Computed values

At the DFT (r2SCAN) level, a symmetric Σ9 (221)[1-10] tilt boundary with Ta-for-Al substitution in NiAl (CsCl prototype) (1.35 solute atoms per nm²) (remark: not checked against measurements; a lower structure may exist) shows an E_seg at the most stable site vs. the same site type in bulk NiAl (negative if bound) of -0.79 eV.